Simulation summary

Task: estimate the HSE result for Mg₂In₂S₅ (#164).
Answer: calculated E_g 2.09 eV

Q: What does r2SCANh give for Hg2SnSiP4 (I-4)?
A: The ΔH_f is -0.08 eV per atom.

Task: estimate the Boltzmann equation in PET-MAD, on a structure that the potential relaxed and DFT didn't result for MgRh₂O₄ (#227) (temperature: 300).
Answer: directionally averaged lattice contribution to the thermal conductivity at 300 K (MLFF + BTE) 52.58 W/m·K, lattice thermal conductivity (LTC) along the highest-LTC direction, MLFF-based BTE, 300 K 52.58 W/m·K, lowest directional lattice thermal conductivity at 300 K from the Boltzmann transport equation with a machine-learning interatomic potential 52.58 W/m·K, ratio of maximum to minimum directional lattice thermal conductivity at 300 K from the Boltzmann transport equation with a machine learning interatomic potential 1.00, average isotopically pure lattice thermal conductivity at 300 K (BTE, machine-learning potential) 52.84 W/m·K and average phonon linewidth-to-frequency ratio at 300 K from the Boltzmann transport equation with a machine-learned interatomic potential 0.54 %

Task: estimate the HSE06 with spin-orbit coupling result for chalcopyrite CdSnP2 (I-42d).
Answer: difference between the direct and fundamental band gaps (HSE06+SOC) 0.00 eV and HSE06 energy gap without minus with spin-orbit interaction 0.01 eV

Q: What does r²SCAN give for Sc₂Hf₃N₄ (#12)?
A: The magnetic moment is 0.00 μ_B/atom.

Task: estimate the r²SCAN result for Li₃V₄O₁₂ (#1).
Answer: crystallographic density D_x 3.58 g cm⁻³, decomposition energy ΔE_d (compound minus competing phases) 104 meV per atom and cohesive energy per atom 5.38 eV per atom

Task: estimate the DFT-LDA result for Fe₂Co₃Ge (#164) (compare: mixture).
Answer: V_0 (LDA) 10.74 Å^3/atom, formation energy in the local density approximation -0.058 eV per atom and largest atomic magnetic moment in the local density approximation 2.60 Bohr magnetons

Task: estimate the r²SCAN result for CaGaN (P4/nmm).
Answer: magnetic moment 0.00 μ_B/atom

Q: What does r2SCAN+U, from the elastic constants give for Mn(IO₃)₂ (#4)?
A: The polycrystalline longitudinal sound velocity is 3.41 km/s, the transverse elastic wave velocity v_t of the polycrystalline material is 1.98 km/s and the Debye temperature (T_D) derived from the elastic tensor is 252 K.

Q: What does optB86b-vdW give for Lu₂Se (#194)?
A: The crystallographic density D_x is 9.39 g cm⁻³, the decomposition energy ΔE_d (compound minus competing phases) is 55 meV per atom and the D(E_F) is 0.79 per eV per atom.

Task: estimate the r²SCAN result for Pd₄Zn (#166).
Answer: shear modulus 58 GPa and elastic modulus (E) 155 GPa

Task: estimate the r2SCAN+U result for La2MnTiO6 (P21/c).
Answer: calculated E_g^dir 2.22 eV

Task: estimate the r²SCAN result for Hf₂Ni₂Si₃ (#63).
Answer: electron–phonon coupling constant times mean square phonon energy in r2SCAN 228 meV² and r2SCAN logarithmically averaged phonon energy ħω_log 18.7 meV

Q: What does r2SCANh give for MgTiN₂ (#166)?
A: The calculated E_g^dir is 2.41 eV, the crystallographic density D_x is 4.29 g cm⁻³ and the decomposition energy ΔE_d (compound minus competing phases) is -134 meV per atom.

Q: What does r2SCAN+rVV10 give for Ruddlesden-Popper Ba₄Zr₃S₁₀ (#139)?
A: The calculated E_g is 0.73 eV.

Task: estimate the HSE result for CaAl₂P₂ (#194).
Answer: calculated E_g 0.84 eV

Q: What does r²SCAN give for the (110) surface of USi3 (Pm-3m)?
A: The work function φ is 4.11 eV.

Task: estimate the r²SCAN result for YInO₃ (#185) (temperature: 300, carriers: electrons, doping: 19).
Answer: AMSET electron mobility along the second-best axis at 300 K 109 cm² V⁻¹ s⁻¹, polar optical phonon (POP) fraction of intrinsic electron scattering at 300 K 99 %, polar optical phonon scattering rate of electrons in the pure crystal at 300 K 39.6 per ps, AMSET carrier mobility at an n-type doping level of 10¹⁹ cm⁻³ and T = 300 K 93 cm² V⁻¹ s⁻¹, electron conductivity σ_n at 300 K (10¹⁹ electrons/cm³, AMSET) 149 S/cm and n-type PF_max at 300 K (AMSET, best axis) 3.7 μW/(cm K²)

Task: estimate the DD-r2SCANH with spin-orbit coupling result for Na₂Ga₂GeS₆ (#43).
Answer: DD-r²SCANH direct–fundamental gap difference E_g,dir − E_g 0.00 eV

Q: What does r²SCAN give for rock-salt BaO (#225)?
A: The average volume per atom is 21.3 Å^3/atom.

Q: What does r²SCAN give for Hf2NiN (Cmcm)?
A: The signed spin polarisation of the current (majority +, minority −) is 0.00 %, the lowest intraband plasma frequency over all polarization directions is 3.37 eV, the largest principal plasma frequency is 4.36 eV, the ρ_0λ is 14.0 10⁻¹⁶ Ω m², the ρλ along the best axis is 12.2 10⁻¹⁶ Ω m² and the ρλ figure of merit along the least favorable axis is 16.9 10⁻¹⁶ Ω m².

Task: estimate the r²SCAN result for CoCu₃Al₄ (#123) (remark: the magnetic order is undecided).
Answer: largest site-resolved magnetic moment 0.88 Bohr magnetons, saturation magnetisation μ_0M_s 0.00 T, magnitude of the spin polarisation of the Fermi-level density of states 0.00 % and lowest energy among non-FM spin configurations, referenced to FM -7 meV per magnetic atom

Q: What does r2SCAN+U give for Ni-diopside (CaNiSi₂O₆) (remark: with a line 90% as strong at 951 cm⁻¹)?
A: The frequency of the most intense infrared-active mode is 873 1/cm.

Q: What does DFT-LDA give for the NdFeGe₂ (100) surface (#11) (spin-paired calculation)?
A: The surface energy per unit area is 1.29 J m-2.

Q: What does r²SCAN give for ErCo₂Si₂ (#139)?
A: The crystallographic density D_x is 8.01 g cm⁻³, the decomposition energy ΔE_d (compound minus competing phases) is -94 meV per atom and the D(E_F) is 0.41 per eV per atom.

Q: What does r²SCAN give for the ScHf₂Ga₃ (110) surface (#38)?
A: The work function φ is 4.46 eV.

Q: What does HSE06+D3 give for WNCl3 (P-1)?
A: The ΔH_f is -0.78 eV per atom.

Task: estimate the r²SCAN result for Sr3ZnIn (Cmcm).
Answer: r2SCAN electron-phonon resistivity at 300 K in the lowest-resistivity direction, including any SOC correction 61.49 μΩ-cm

Task: estimate the r²SCAN result for Mg3Cd (P63/mmc).
Answer: ΔH_f -0.08 eV per atom
In experiments on it, the formation enthalpy is -22.6 kJ/mol for Mg3Cd, or -0.0585 eV/atom (DO19).

Task: estimate the Boltzmann equation in PET-MAD, on a structure that the potential relaxed and DFT didn't result for Mg₂SnSiAs₄ (#82) (temperature: 300).
Answer: proportion of lattice thermal conductivity due to interband phonon tunnelling at 300 K (Boltzmann transport, machine-learned interatomic potential) 0.32 %, MLIP-BTE ratio of four-phonon to total scattering for heat-conducting modes at T = 300 K 9.4 %, phonon mean free path at which the normalized cumulative κ_L reaches 0.5 (BTE with an MLFF, T = 300 K) 225.4 nm, a-axis lattice thermal conductivity at 300 K (BTE, machine-learned potential) 15.38 W/m·K, bb component of the lattice thermal conductivity tensor at 300 K (BTE with MLIP force constants) 15.38 W/m·K and phonon thermal conductivity along the c axis at 300 K from the BTE with an ML potential 15.72 W/m·K

Q: What does HSE give for Ag₃SbO₄ (#20)?
A: The calculated E_g is 1.08 eV.

Q: What does r²SCAN give for Th₃In (#221)?
A: The crystallographic density D_x is 11.06 g cm⁻³, the decomposition energy ΔE_d (compound minus competing phases) is -12 meV per atom, the cohesive energy per atom is 5.28 eV per atom and the D(E_F) is 0.97 per eV per atom.